crystal & system & theory & remark & result \\
\hline
monoclinic hafnium oxide & defect pair of O-site C and an interstitial Cu atom, charge -1, on the O site with 4 Hf at 2.14 to 2.25 Å, atom: C with 1 Cu at 1.92 Å and 4 Hf at 2.13 to 2.22 Å, part of the defect & HSE06 ΔSCF on r2SCAN geometries & such values missed their lab check & C 1s core-level binding energy shift relative to interstitial C in charge state +4 -11.62 eV \\
alpha-cristobalite SiO2 (101) surface carrying 4.9 × 10¹⁴ single silanols/cm² & band of the skeletal bend at N bonded to two C and Sn (mixed with the Sn-N stretch of N bonded to two C and Sn; skeletal bend at Sn bonded to three N and O; one mode per cell) at the reacting site after the step O-SiMe3* + Sn(NMe2)4 → O-Sn(NMe2)3* + SiMe3(NMe2) (earlier: SiMe3(NMe2) binds at O-H and loses NMe2 as HNMe2), supercell cross-section 1.6 nm² & r2SCAN+rVV10 & not checked against measurements; the product may have lower forms & surface-normal component of the infrared intensity per cell 0.0 km/mol \\
Ru(CH2CHCHCH2)(CO)3* → Ru(CH2CHCHCH)(CO)3* + H* on Ru(0001) precovered with 10.1 H/nm² & cell cross-section 1.59 nm^2 & harmonic transition-state theory on rev-vdW-DF2 & this method missed its lab check on clean surfaces' barriers; the search may have missed a lower arrangement of the layer; may be too fast, as any rise to the separated fragments isn't counted & base-10 logarithm of the reaction probability per incident gas molecule at 300 °C, if not blocked by the layer 0.0 \\